First-principles data

hybrid DFT (HSE06) run on silicon (Si), Ge–Cr complex (Ge_Si–Crᵢ), charge +1, spin 5/2, about C2v symmetry, nucleus: Si with 4 Si at 2.35 to 2.42 Å and 1 Cr at 2.74 Å, 2.74 Å from the atom with the most spin finished: net unpaired spin inside the atomic Voronoi polyhedron = 0.054 electrons, s-orbital spin population in the atom's PAW sphere = -0.001 electrons, integrated p spin density inside the atomic PAW sphere = 0.007 electrons, integrated d spin density inside the atomic PAW sphere = 0.004 electrons